Relaxed structures from a DFT study of interstitial H in amorphous In-Sn-Zn oxide (In:Sn:Zn = 1:1:1)

They can include metastable forms and reference structures, such as a clean host or a free molecule. Learned potentials proposed many of the starting structures, and made any amorphous part.

A periodic cell (HIn20O90Sn20Zn20, charge +1), relaxed in r2SCAN:
151
Lattice="12.4666 0 0 0 12.4666 0 0 0 12.4666" pbc="T T T"
In 11.936 2.086 0.027
Sn 5.667 3.12 0.037
In 2.751 8.223 0
O 4.397 9.376 0.054
Zn 1.045 5.602 0.279
O 7.223 9.66 0.269
Sn 10.18 11.014 0.319
O 12.163 10.788 0.373
O 11.452 5.337 0.552
O 8.999 6.648 0.614
O 5.756 12.165 0.74
Sn 10.936 7.429 0.816
Zn 1.287 11.808 0.786
O 4.09 2.147 0.929
O 5.291 4.89 1.012
O 0.534 7.617 1.063
In 8.809 1.483 1.219
Zn 2.198 2.592 1.17
O 10.423 2.798 1.297
Zn 7.892 8.134 1.252
O 10.094 9.223 1.398
O 8.669 11.797 1.371
O 0.839 1.173 1.545
O 6.758 2.242 1.547
O 1.738 4.445 1.699
Zn 3.513 5.515 1.72
O 2.022 10.261 1.894
Sn 6.823 10.826 1.923
Zn 6.822 5.42 2.024
O 3.12 7.511 2.109
Sn 5.275 1.022 2.338
In 10.253 4.606 2.303
O 6.525 7.203 2.517
Zn 4.827 8.205 2.62
O 10.672 6.654 2.723
O 4.997 10.097 2.664
O 3.498 0.324 2.824
O 8.211 4.452 2.773
Sn 1.371 8.397 2.766
O 7.832 9.426 2.968
Zn 9.767 9.746 3.312
O 8.8 1.389 3.364
Sn 3.278 10.93 3.397
O 11.897 3.946 3.516
O 6.453 12.18 3.481
O 11.548 12.333 3.627
In 0.727 1.142 3.698
Sn 1.329 4.684 3.677
O 12.131 9.103 3.688
O 5.385 2.504 3.761
O 3.381 4.969 3.775
O 0.829 6.637 3.754
O 2.077 2.724 3.921
In 7.56 2.925 4.032
O 2.519 9.202 4.252
In 7.23 7.98 4.408
Sn 11.437 7.294 4.515
O 1.662 11.879 4.57
Sn 10.001 0.561 4.705
O 5.014 7.951 4.709
Zn 12.395 10.816 4.657
O 9.658 8.276 4.8
O 9.498 11.084 4.752
Sn 3.852 3.075 4.858
Zn 4.202 6.215 5.019
O 9.47 3.286 5.137
O 4.277 10.957 5.332
Zn 6.322 11.267 5.311
O 11.864 1.801 5.508
Sn 11.348 3.848 5.477
O 10.634 5.741 5.535
O 0.847 4.498 5.751
O 7.209 6.474 5.916
Sn 3.702 9.022 5.889
O 7 3.056 6.038
O 4.628 4.566 5.962
O 7.247 9.46 5.966
O 0.121 7.506 6.209
O 3.526 1.723 6.303
In 9.426 9.688 6.351
In 2.7 12.164 6.434
O 9.107 0.937 6.466
O 3.171 7.092 6.469
O 11.785 10.358 6.49
Zn 9.081 6.149 6.573
O 2.215 10.019 6.897
Sn 8.806 2.89 7.054
Sn 6.286 4.715 7.086
In 1.114 5.84 7.318
O 6.462 11.848 7.254
Sn 0.607 8.988 7.386
O 10.784 3.466 7.495
In 6.878 8.029 7.567
O 1.032 0.214 7.669
In 12.292 1.874 7.695
O 8.233 4.752 7.703
O 9.07 7.836 7.724
O 4.781 9.036 7.68
Zn 8.185 12.455 7.943
O 9.413 10.843 8.046
Zn 4.131 2.21 8.072
O 5.659 6.37 8.15
O 3.736 11.954 8.332
O 5.544 3.394 8.415
In 11.433 11.368 8.405
Sn 3.732 7.049 8.459
O 1.734 7.671 8.487
O 11.947 6.183 8.638
Sn 5.393 10.835 8.573
O 0.673 3.465 8.725
O 2.755 5.235 8.675
O 10.862 0.833 8.888
O 8.316 2.12 8.87
O 11.722 9.136 8.877
In 10.418 7.484 9.312
O 6.939 9.375 9.259
O 2.883 1.915 9.537
In 11.346 4.392 9.522
In 2.082 12.367 9.598
Zn 6.72 2.802 9.792
Zn 8.59 10.322 9.794
O 0.371 11.358 9.941
O 8.158 12.214 10.015
Sn 2.119 3.808 10.149
O 9.693 5.667 10.091
Zn 0.832 7.001 10.185
O 4.281 7.599 10.27
Sn 9.544 1.311 10.393
O 5.427 11.114 10.549
O 10.799 2.893 10.829
O 0.744 5.18 10.852
O 1.538 8.647 10.936
O 5.518 1.699 11.035
In 12.26 9.688 11.032
O 10.071 10.201 10.98
O 3.936 3.929 11.117
O 6.745 4.259 11.196
In 5.933 8.96 11.18
Zn 6.734 0.171 11.349
In 4.824 5.814 11.332
O 11.312 7.727 11.288
Zn 3.556 1.545 11.428
In 8.17 5.759 11.38
O 6.554 7.002 11.612
O 8.099 1.762 11.731
O 2.662 12.246 11.731
O 1.409 2.614 11.752
O 10.52 0.49 12.091
H 11.097 4.99 12.188
Zn 4.227 11.239 12.217
O 2.98 6.171 12.335

A periodic cell (HIn20O90Sn20Zn20, charge +1), relaxed in HSE06:
151
Lattice="12.4666 0 0 0 12.4666 0 0 0 12.4666" pbc="T T T"
In 11.925 2.092 0.035
In 2.736 8.214 0.018
Sn 5.694 3.111 0.055
Zn 1.036 5.604 0.297
O 7.185 9.644 0.273
O 12.173 10.808 0.318
Sn 10.198 11.021 0.304
O 11.432 5.353 0.559
O 8.988 6.667 0.614
O 5.759 12.164 0.737
Sn 10.924 7.443 0.828
Zn 1.296 11.813 0.782
O 4.106 2.15 0.923
O 5.293 4.869 1.02
O 0.517 7.622 1.09
In 8.819 1.471 1.231
Zn 2.199 2.59 1.156
O 10.421 2.797 1.306
Zn 7.859 8.127 1.261
O 10.122 9.25 1.401
O 8.679 11.787 1.351
O 6.767 2.223 1.546
O 0.837 1.176 1.558
O 1.732 4.44 1.719
Zn 3.506 5.505 1.731
O 2.013 10.267 1.913
Sn 6.816 10.822 1.909
Zn 6.817 5.412 2.047
O 3.109 7.521 2.11
Sn 5.283 1.013 2.331
In 10.258 4.607 2.308
O 6.513 7.193 2.54
O 4.985 10.1 2.636
O 10.671 6.656 2.728
Zn 4.81 8.209 2.656
O 3.518 0.313 2.82
O 8.217 4.43 2.768
Sn 1.371 8.398 2.778
O 7.816 9.424 2.964
Zn 9.748 9.753 3.315
O 8.822 1.387 3.382
Sn 3.281 10.929 3.394
O 11.891 3.966 3.531
O 6.454 12.167 3.459
In 0.741 1.138 3.704
Sn 1.323 4.681 3.69
O 12.157 9.097 3.713
O 11.565 12.343 3.67
O 5.393 2.492 3.754
O 3.367 4.962 3.786
O 0.83 6.633 3.764
O 2.069 2.728 3.954
In 7.581 2.918 4.041
O 2.541 9.2 4.243
In 7.213 7.985 4.412
Sn 11.446 7.296 4.516
O 1.683 11.889 4.573
Sn 10.013 0.56 4.722
O 5.006 7.955 4.724
Zn 12.414 10.815 4.683
Sn 3.865 3.069 4.842
O 9.68 8.286 4.806
O 9.512 11.09 4.77
Zn 4.19 6.212 5.034
O 9.471 3.309 5.152
O 4.274 10.951 5.323
Zn 6.309 11.266 5.311
O 11.85 1.816 5.515
Sn 11.346 3.854 5.484
O 10.653 5.75 5.543
O 0.83 4.512 5.759
O 4.657 4.552 5.933
O 7.216 6.48 5.898
Sn 3.696 9.028 5.895
O 7.018 3.058 6.034
O 7.255 9.446 5.965
O 0.116 7.529 6.219
O 3.558 1.729 6.288
In 9.419 9.68 6.348
In 2.715 12.174 6.434
O 9.121 0.955 6.471
O 3.167 7.103 6.47
O 11.802 10.375 6.524
Zn 9.081 6.162 6.559
O 2.205 10.015 6.876
Sn 8.812 2.901 7.059
Sn 6.298 4.718 7.064
In 1.09 5.868 7.302
O 6.462 11.828 7.257
Sn 0.608 9.001 7.404
O 10.785 3.465 7.498
In 6.875 8.028 7.564
O 1.079 0.271 7.661
In 12.276 1.864 7.698
O 8.23 4.757 7.683
O 9.06 7.831 7.739
O 4.784 9.047 7.667
Zn 8.186 12.456 7.931
O 9.403 10.828 8.034
Zn 4.122 2.26 8.06
O 5.644 6.376 8.089
O 3.731 11.924 8.326
O 5.56 3.418 8.4
Sn 3.722 7.013 8.443
In 11.401 11.341 8.428
O 1.738 7.677 8.479
Sn 5.387 10.825 8.564
O 2.712 5.229 8.651
O 11.948 6.161 8.652
O 0.643 3.424 8.77
O 10.878 0.81 8.908
O 8.34 2.152 8.88
O 11.705 9.096 8.872
In 10.419 7.457 9.313
O 6.926 9.358 9.263
O 2.887 1.926 9.532
In 11.337 4.377 9.529
In 2.087 12.38 9.576
Zn 6.731 2.838 9.788
Zn 8.573 10.335 9.789
O 0.433 11.262 9.844
O 8.168 12.236 9.99
O 9.687 5.662 10.106
Sn 2.094 3.8 10.153
Zn 0.844 6.979 10.166
O 4.284 7.545 10.239
Sn 9.547 1.313 10.396
O 5.45 11.118 10.526
O 10.79 2.888 10.833
O 0.748 5.175 10.867
O 5.541 1.728 11.038
O 1.508 8.6 10.969
In 12.256 9.67 11.016
O 10.074 10.239 10.965
O 3.91 3.938 11.099
O 6.764 4.257 11.23
In 5.916 8.944 11.169
Zn 6.744 0.184 11.337
In 4.807 5.8 11.349
O 11.26 7.749 11.308
Zn 3.579 1.568 11.407
In 8.166 5.777 11.387
O 6.535 6.99 11.599
O 8.119 1.736 11.748
O 2.668 12.269 11.699
O 1.384 2.619 11.761
O 10.534 0.495 12.087
H 11.087 5.015 12.193
Zn 4.236 11.251 12.178
O 2.986 6.174 12.359
O 4.358 9.381 12.45

A periodic cell (HIn20O90Sn20Zn20, net moment 1 μB), relaxed in r2SCAN:
151
Lattice="12.4666 0 0 0 12.4666 0 0 0 12.4666" pbc="T T T"
Sn 5.601 3.172 0.138
O 4.393 9.373 0.124
O 11.394 5.378 0.331
O 7.201 9.67 0.266
O 12.147 10.833 0.291
Sn 10.149 11.015 0.278
Zn 1.017 5.652 0.406
O 8.976 6.735 0.635
Sn 10.945 7.402 0.767
Zn 1.289 11.762 0.807
O 5.691 12.104 0.769
O 4.093 2.067 1.019
O 0.57 7.617 1.032
In 8.808 1.591 1.095
Zn 2.234 2.619 1.142
O 10.551 2.734 1.188
O 8.611 11.87 1.237
O 5.361 4.815 1.281
Zn 7.917 8.191 1.28
O 10.135 9.233 1.366
O 0.907 1.144 1.491
O 6.761 2.129 1.483
O 1.819 4.467 1.711
Zn 3.594 5.524 1.679
O 2.01 10.274 1.946
Sn 6.834 10.834 1.931
In 10.362 4.599 2.074
O 3.141 7.5 2.09
Sn 5.271 0.993 2.372
O 8.307 4.238 2.426
Zn 6.807 5.381 2.385
O 6.575 7.244 2.522
Zn 4.842 8.2 2.6
O 10.688 6.632 2.679
O 5.022 10.09 2.727
Sn 1.406 8.366 2.756
O 3.502 0.302 2.911
O 7.892 9.461 2.956
O 8.862 1.409 3.248
Zn 9.87 9.7 3.29
O 11.936 4.023 3.393
Sn 3.283 10.912 3.446
O 11.588 12.12 3.389
O 6.486 12.176 3.5
In 0.733 1.066 3.606
Sn 1.381 4.664 3.696
O 12.142 9.024 3.672
O 5.415 2.478 3.776
O 0.866 6.622 3.76
O 2.099 2.687 3.916
O 3.417 4.952 3.856
In 7.601 2.919 3.984
H 6.679 5.183 4.088
O 2.516 9.186 4.286
In 7.262 8.03 4.419
Sn 10.082 0.493 4.509
Sn 11.438 7.213 4.483
Zn 12.396 10.758 4.593
O 1.642 11.862 4.629
O 5.052 7.956 4.696
O 9.579 11.03 4.721
O 9.673 8.238 4.789
Sn 3.877 3.075 4.872
O 11.718 1.704 5.035
O 9.382 3.459 5.056
Zn 4.284 6.197 5.079
Sn 11.341 3.704 5.307
Zn 6.319 11.293 5.328
O 4.262 10.982 5.372
O 10.722 5.673 5.584
O 0.799 4.421 5.709
O 7.261 6.496 5.906
Sn 3.749 9.042 5.895
O 7.004 3.046 6.024
O 7.284 9.505 5.969
O 4.62 4.537 6.079
O 9.113 0.951 6.247
O 3.574 1.72 6.325
O 12.465 7.416 6.266
In 9.471 9.681 6.346
O 11.849 10.292 6.446
Zn 9.115 6.103 6.541
O 3.276 7.148 6.486
In 2.617 12.236 6.476
Sn 8.864 2.872 6.966
O 2.227 9.959 6.997
Sn 6.319 4.657 7.162
O 10.893 3.33 7.282
O 6.481 11.893 7.267
In 0.543 5.604 7.405
Sn 0.637 8.87 7.385
In 6.899 8.052 7.572
O 4.857 9.093 7.642
O 0.945 0.453 7.741
O 8.291 4.711 7.693
O 9.081 7.858 7.693
Zn 8.255 0.047 7.777
O 9.46 10.925 8.013
Zn 4.191 2.216 8.085
O 5.714 6.387 8.158
In 11.568 11.446 8.229
O 3.718 11.971 8.314
In 12.25 2.183 8.377
Sn 3.73 7.05 8.444
O 1.635 7.305 8.411
O 5.656 3.316 8.508
O 1.054 3.8 8.574
Sn 5.4 10.856 8.557
O 8.322 1.965 8.726
O 10.783 0.772 8.844
O 11.748 9.119 8.843
O 11.733 6.088 8.956
O 3.422 5.264 9.332
O 6.97 9.438 9.258
In 10.296 7.554 9.362
O 2.938 1.939 9.569
In 2.108 12.4 9.615
Zn 8.611 10.432 9.753
Zn 6.858 2.746 9.923
O 0.377 11.397 9.881
O 9.429 5.803 10.222
Zn 0.806 7.042 10.203
O 4.239 7.815 10.19
Sn 9.551 1.333 10.338
Sn 2.227 3.841 10.253
O 8.153 12.25 10.282
O 11.2 2.77 10.479
O 5.335 11.096 10.539
In 11.245 4.846 10.664
O 1.551 8.704 10.86
O 0.894 5.246 10.959
In 4.728 5.752 11.039
In 12.249 9.73 10.962
O 10.05 10.125 10.969
O 5.636 1.67 11.153
O 6.537 4.336 11.195
O 11.357 7.731 11.249
In 5.896 8.972 11.17
Zn 6.609 0.011 11.402
Zn 3.654 1.534 11.447
O 3.881 3.751 11.477
O 8.362 2.329 11.571
In 7.969 5.77 11.584
O 6.356 7.004 11.617
O 1.402 2.602 11.728
O 2.659 12.267 11.731
O 10.491 0.493 12.015
O 3.081 6.159 12.305
Zn 4.147 11.202 12.271
In 12.008 1.953 12.429
In 2.799 8.179 12.355

A periodic cell (HIn20O90Sn20Zn20, net moment 1 μB), relaxed in HSE06:
151
Lattice="12.4666 0 0 0 12.4666 0 0 0 12.4666" pbc="T T T"
In 11.958 2.009 0.003
In 2.67 8.245 0.031
O 4.314 9.382 0.042
Sn 5.573 3.19 0.114
O 7.146 9.688 0.268
O 12.161 10.834 0.253
Sn 10.18 11.021 0.3
O 11.377 5.389 0.355
Zn 0.99 5.658 0.416
O 8.94 6.703 0.653
Sn 10.927 7.403 0.783
Zn 1.281 11.772 0.799
O 5.704 12.14 0.766
O 4.076 2.095 1.013
In 8.782 1.546 1.09
O 0.567 7.635 1.074
Zn 2.199 2.627 1.151
O 10.441 2.801 1.167
O 5.312 4.828 1.242
O 8.607 11.855 1.223
Zn 7.886 8.21 1.258
O 10.142 9.239 1.373
O 0.855 1.155 1.498
O 6.761 2.204 1.493
O 1.799 4.482 1.724
Zn 3.554 5.541 1.682
O 2.008 10.244 1.941
Sn 6.818 10.852 1.924
In 10.29 4.63 2.113
Zn 6.845 5.474 2.117
O 3.127 7.506 2.143
Sn 5.255 1.03 2.34
O 6.551 7.284 2.499
Zn 4.833 8.213 2.634
O 10.688 6.647 2.69
O 5.009 10.112 2.705
O 8.259 4.46 2.782
Sn 1.4 8.356 2.818
O 3.506 0.294 2.869
O 7.888 9.51 2.956
O 8.864 1.395 3.252
Zn 9.863 9.711 3.304
O 11.897 4.034 3.394
Sn 3.271 10.92 3.425
O 11.559 12.108 3.407
O 6.464 12.23 3.473
In 0.697 1.053 3.601
Sn 1.346 4.654 3.7
O 12.168 9.015 3.709
O 5.39 2.486 3.771
O 0.852 6.61 3.785
O 2.058 2.678 3.897
O 3.375 4.935 3.875
In 7.585 2.861 3.996
O 2.563 9.194 4.29
In 7.264 8.072 4.371
Sn 10.069 0.482 4.528
H 8.005 5.591 4.518
Sn 11.44 7.209 4.503
Zn 12.382 10.757 4.613
O 1.635 11.862 4.6
O 5.094 7.936 4.739
Sn 3.828 3.048 4.846
O 9.724 8.264 4.797
O 9.57 11.031 4.758
O 11.696 1.701 5.018
O 9.377 3.42 5.085
Zn 4.253 6.183 5.089
O 7.594 6.134 5.214
Sn 11.329 3.69 5.306
Zn 6.194 11.554 5.315
O 4.243 11.013 5.353
O 10.736 5.657 5.588
O 0.779 4.402 5.708
Sn 3.789 9.066 5.9
O 7.006 2.924 6.033
O 4.628 4.485 6.032
O 7.335 9.319 6.044
O 9.143 0.926 6.285
O 3.547 1.685 6.283
O 12.463 7.411 6.286
In 9.461 9.656 6.352
O 3.264 7.181 6.459
O 11.883 10.287 6.473
In 2.558 12.226 6.464
Zn 9.134 6.076 6.58
Sn 8.878 2.843 6.97
O 2.243 9.955 6.994
Sn 6.25 4.453 7.18
O 6.501 11.879 7.243
O 10.888 3.318 7.283
In 0.519 5.589 7.399
Sn 0.659 8.857 7.398
O 8.203 4.693 7.624
O 4.882 9.169 7.632
O 0.933 0.468 7.743
O 9.023 7.758 7.703
In 6.886 8.136 7.719
Zn 8.277 0.029 7.824
O 5.757 6.376 7.799
O 9.479 10.879 8.019
Zn 4.145 2.035 8.097
In 11.568 11.444 8.215
O 3.728 12.069 8.294
In 12.245 2.187 8.381
Sn 3.743 6.956 8.374
O 1.66 7.266 8.394
O 5.605 3.176 8.526
O 1.046 3.797 8.585
Sn 5.377 10.91 8.552
O 8.358 2.011 8.745
O 11.745 9.046 8.837
O 10.819 0.757 8.897
O 11.741 6.055 8.971
O 3.469 5.221 9.315
In 10.314 7.513 9.345
O 6.967 9.474 9.331
O 2.887 1.929 9.605
In 2.087 12.393 9.617
Zn 8.635 10.436 9.785
O 0.428 11.283 9.794
Zn 6.866 2.734 9.955
O 4.391 7.73 10.037
O 9.43 5.783 10.207
Zn 0.848 7.021 10.187
O 8.144 12.272 10.191
Sn 9.561 1.335 10.35
Sn 2.214 3.833 10.257
O 11.159 2.787 10.515
O 5.321 11.137 10.52
In 11.247 4.854 10.697
O 1.541 8.672 10.886
In 12.235 9.696 10.945
O 0.899 5.24 10.968
O 10.065 10.16 10.996
In 4.679 5.795 11.095
O 5.596 1.684 11.167
O 6.535 4.352 11.191
In 5.854 8.977 11.178
O 11.309 7.729 11.274
Zn 6.617 0.042 11.365
Zn 3.619 1.536 11.465
O 3.849 3.793 11.493
In 7.954 5.82 11.525
O 8.301 2.234 11.573
O 6.338 7.018 11.665
O 2.637 12.268 11.728
O 1.359 2.627 11.751
O 10.482 0.512 12.048
O 3.049 6.246 12.318
Zn 4.159 11.231 12.258

A periodic cell (HIn20O90Sn20Zn20, charge -1), relaxed in r2SCAN:
151
Lattice="12.4666 0 0 0 12.4666 0 0 0 12.4666" pbc="T T T"
O 4.426 9.364 0.11
Sn 5.589 3.176 0.151
O 12.212 10.914 0.218
O 11.415 5.452 0.268
O 9.072 7.245 0.279
O 7.207 9.732 0.257
Sn 10.199 11.056 0.294
Zn 1.018 5.667 0.361
Sn 10.977 7.521 0.742
Zn 1.367 11.758 0.791
O 5.712 12.128 0.769
O 4.079 2.063 1.026
O 0.599 7.644 1.006
In 8.773 1.663 1.105
Zn 2.223 2.624 1.125
O 10.611 2.652 1.226
O 8.393 4.598 1.281
O 5.294 4.79 1.301
Zn 7.809 8.175 1.287
O 8.644 11.925 1.255
O 0.92 1.128 1.478
O 10.318 9.385 1.455
O 6.732 2.194 1.575
O 1.795 4.471 1.692
Zn 3.566 5.529 1.652
In 10.393 4.613 1.908
O 2.029 10.238 1.931
Sn 6.855 10.855 1.927
O 3.168 7.48 2.086
Zn 6.868 5.243 2.316
Sn 5.234 0.976 2.368
O 6.618 7.156 2.545
O 10.63 6.661 2.618
Zn 4.89 8.15 2.601
Sn 1.429 8.349 2.744
O 5.048 10.057 2.722
O 3.462 0.234 2.822
O 7.882 9.45 2.941
O 8.797 1.517 3.273
Zn 9.833 9.762 3.3
O 11.867 4.075 3.352
Sn 3.303 10.868 3.428
O 11.53 12.106 3.395
O 6.477 12.174 3.504
In 0.688 1.04 3.579
Sn 1.331 4.649 3.673
O 0.837 6.605 3.713
O 12.186 9.009 3.679
H 6.994 4.627 3.828
O 5.297 2.335 3.877
O 2.036 2.667 3.9
O 3.356 4.926 3.903
In 7.42 2.854 4.124
O 2.532 9.159 4.282
Sn 11.413 7.218 4.433
In 7.274 7.989 4.414
Sn 10.022 0.516 4.494
Zn 12.39 10.745 4.574
O 1.626 11.85 4.606
O 5.047 7.927 4.698
O 9.483 11.069 4.734
O 9.676 8.269 4.776
Sn 3.787 3.074 4.902
O 11.653 1.736 4.969
O 9.285 3.507 5.056
Zn 4.273 6.177 5.091
Sn 11.259 3.729 5.254
Zn 6.333 11.256 5.324
O 4.256 10.968 5.363
O 10.679 5.697 5.548
O 0.734 4.41 5.679
Sn 3.75 9.023 5.901
O 7.259 6.52 5.952
O 7.274 9.487 5.958
O 4.638 4.517 6.07
O 6.955 2.942 6.177
O 12.465 7.399 6.224
O 9.098 0.964 6.257
O 3.497 1.725 6.354
In 9.456 9.678 6.352
O 11.821 10.284 6.416
O 3.272 7.136 6.503
In 2.601 12.207 6.462
Zn 9.107 6.113 6.57
Sn 8.855 2.876 6.993
O 2.203 9.938 6.979
O 10.881 3.339 7.247
Sn 6.301 4.641 7.207
O 6.478 11.873 7.265
In 0.49 5.593 7.388
Sn 0.606 8.848 7.367
In 6.898 8.026 7.575
O 4.851 9.083 7.647
O 0.932 0.448 7.698
O 8.28 4.716 7.706
O 9.086 7.863 7.726
Zn 8.241 0.045 7.798
O 9.451 10.92 8.013
Zn 4.184 2.215 8.085
O 5.692 6.374 8.175
In 11.558 11.445 8.197
In 12.247 2.181 8.334
O 3.716 11.945 8.3
O 1.605 7.285 8.41
O 1.049 3.797 8.548
Sn 3.712 7.038 8.465
O 5.607 3.333 8.567
Sn 5.409 10.837 8.565
O 10.768 0.781 8.79
O 8.315 1.987 8.752
O 11.731 9.13 8.823
O 11.656 6.075 8.911
O 3.429 5.256 9.343
O 6.98 9.412 9.264
In 10.232 7.525 9.445
O 2.921 1.933 9.559
In 2.117 12.401 9.596
Zn 8.634 10.398 9.769
O 0.37 11.437 9.843
Zn 6.851 2.765 9.949
Sn 2.222 3.847 10.24
Zn 0.782 7.074 10.209
O 4.281 7.79 10.203
O 8.152 12.232 10.213
Sn 9.553 1.318 10.316
O 9.383 5.755 10.313
O 11.19 2.755 10.46
O 5.364 11.089 10.537
In 11.226 4.834 10.626
O 1.602 8.75 10.817
O 0.879 5.248 10.91
In 12.282 9.766 10.924
O 10.071 10.127 10.997
In 4.78 5.733 11.053
O 5.633 1.657 11.177
O 6.522 4.32 11.207
O 11.468 7.757 11.2
In 5.958 8.91 11.191
Zn 6.64 0.013 11.382
Zn 3.657 1.542 11.436
O 3.854 3.731 11.48
O 8.332 2.248 11.57
O 1.391 2.601 11.714
O 6.401 6.948 11.722
O 2.695 12.258 11.708
O 10.514 0.479 11.949
In 8.056 5.636 11.879
Zn 4.196 11.194 12.24
O 3.062 6.158 12.268
In 2.828 8.184 12.318
In 12.02 1.901 12.398

A periodic cell (HIn20O90Sn20Zn20, charge -1), relaxed in HSE06:
151
Lattice="12.4666 0 0 0 12.4666 0 0 0 12.4666" pbc="T T T"
Sn 5.591 3.164 0.155
O 12.248 10.893 0.164
O 11.401 5.458 0.284
O 9.069 7.269 0.303
O 7.17 9.703 0.266
Sn 10.249 11.045 0.294
Zn 1.003 5.681 0.372
Sn 10.974 7.529 0.752
Zn 1.387 11.757 0.772
O 5.769 12.17 0.755
O 4.08 2.069 1.027
O 0.587 7.641 1.029
Zn 2.21 2.617 1.129
In 8.751 1.574 1.216
O 10.546 2.62 1.315
O 8.391 4.641 1.252
O 5.279 4.779 1.291
Zn 7.8 8.177 1.314
O 8.692 11.861 1.287
O 0.895 1.124 1.499
O 10.36 9.4 1.473
O 6.721 2.216 1.614
Zn 3.55 5.529 1.623
O 1.789 4.476 1.703
In 10.37 4.62 1.899
O 2.022 10.228 1.938
Sn 6.841 10.847 1.905
O 3.168 7.49 2.07
Zn 6.86 5.231 2.3
Sn 5.238 0.97 2.361
O 10.643 6.664 2.617
O 6.617 7.144 2.57
Zn 4.884 8.137 2.639
Sn 1.435 8.347 2.747
O 5.032 10.047 2.665
O 3.479 0.206 2.782
O 7.861 9.457 2.947
O 11.856 4.085 3.343
Zn 9.799 9.799 3.307
O 8.755 1.456 3.372
Sn 3.313 10.855 3.405
O 6.457 12.148 3.479
O 11.527 12.123 3.481
In 0.68 1.039 3.6
Sn 1.316 4.651 3.676
O 0.841 6.605 3.72
O 12.223 9.006 3.701
H 7.011 4.584 3.824
O 5.284 2.298 3.902
O 2.017 2.67 3.909
O 3.325 4.916 3.93
In 7.399 2.832 4.175
O 2.563 9.152 4.267
Sn 11.421 7.232 4.422
In 7.266 7.997 4.416
Sn 10.028 0.523 4.582
Zn 12.428 10.738 4.6
O 1.656 11.86 4.596
O 5.043 7.936 4.708
O 9.696 8.29 4.769
O 9.467 11.09 4.777
Sn 3.777 3.074 4.884
O 11.657 1.761 5.011
O 9.28 3.473 5.082
Zn 4.266 6.177 5.1
Sn 11.234 3.757 5.23
O 4.257 10.961 5.341
Zn 6.343 11.248 5.318
O 10.649 5.71 5.494
O 0.7 4.421 5.679
O 7.248 6.532 5.931
Sn 3.751 9.028 5.906
O 4.683 4.502 6.021
O 7.289 9.475 5.957
O 6.984 2.919 6.221
O 12.438 7.393 6.236
O 3.471 1.752 6.346
O 9.171 0.976 6.384
In 9.461 9.663 6.353
O 11.852 10.286 6.44
In 2.646 12.199 6.436
Zn 9.098 6.145 6.542
O 3.288 7.147 6.513
Sn 8.877 2.902 7.039
O 2.2 9.904 6.961
O 10.9 3.379 7.232
Sn 6.312 4.652 7.179
O 6.498 11.867 7.252
In 0.459 5.589 7.392
Sn 0.602 8.836 7.375
O 0.97 0.437 7.632
In 6.883 8.03 7.568
O 4.879 9.124 7.623
O 8.275 4.749 7.671
O 9.069 7.864 7.724
Zn 8.252 0.014 7.861
O 9.517 10.892 8
In 12.332 2.156 8.102
Zn 4.136 2.27 8.079
O 5.676 6.372 8.124
In 11.562 11.472 8.182
O 3.722 11.931 8.282
O 1.597 7.251 8.391
O 5.579 3.374 8.531
Sn 3.697 6.995 8.459
O 1.015 3.788 8.562
Sn 5.43 10.853 8.554
O 11.721 9.05 8.819
O 10.915 0.844 8.876
O 8.396 2.173 8.869
O 11.639 6.042 8.921
O 3.402 5.232 9.348
O 6.985 9.391 9.267
In 10.236 7.506 9.423
O 2.876 1.943 9.547
In 2.134 12.393 9.574
O 0.472 11.289 9.701
Zn 8.653 10.379 9.752
Zn 6.806 2.818 9.911
O 8.203 12.26 9.974
Zn 0.769 7.053 10.198
O 4.291 7.763 10.158
Sn 9.587 1.337 10.348
Sn 2.179 3.84 10.26
O 9.364 5.79 10.324
O 5.472 11.169 10.5
O 11.009 2.822 10.696
In 11.195 4.857 10.654
O 1.582 8.701 10.833
O 0.854 5.236 10.923
In 12.279 9.736 10.889
O 10.072 10.14 11.003
O 5.58 1.706 11.138
In 4.752 5.723 11.058
O 6.553 4.299 11.235
O 11.441 7.752 11.211
In 5.952 8.908 11.17
Zn 6.783 0.183 11.327
Zn 3.629 1.569 11.427
O 3.826 3.747 11.486
O 8.185 1.849 11.687
O 1.349 2.604 11.731
O 6.364 6.94 11.699
O 2.705 12.269 11.671
O 10.567 0.443 11.941
In 8.039 5.691 11.878
Zn 4.292 11.274 12.157
O 3.051 6.186 12.257
In 2.825 8.207 12.327
In 11.971 1.934 12.46
O 4.39 9.424 12.461
